Calculated properties

| crystal | symmetry | method | remark | result |
|---|---|---|---|---|
| Co13Pd intermetallic | #8 | HSEsol | doubtful: the run may have ended in a false, metastable or unconverged electronic or spin state | DOS within ~0.4 eV of E_F 0.348 states/eV per atom; spin polarization P close to the Fermi level -48.79 %; largest on-site spin moment 2.140 μ_B |
| scandium platinum silicide Sc3Pt7Si4 | #2 | mBEEF | - | DOS within ~0.4 eV of E_F 0.417 states/eV per atom |